DFT results

HfSrP2 (space group No. 166) (temperature: 350, mass of: Hf, mass: 91.2) was studied in Boltzmann equation in r2SCAN, with Hf's mass set to 91.2 (remark: without scattering by electrons; metallic, and in good metals electrons carry most of the heat; the lattice part leaves out scattering by electrons, so may be too high), where its lattice thermal conductivity along b at 350 K by the Boltzmann equation in r2SCAN, with one element's mass changed equals 9.18 W/(m K) and its lattice thermal conductivity along c at 350 K by the Boltzmann equation in r2SCAN, with one element's mass changed equals 8.76 W/(m K).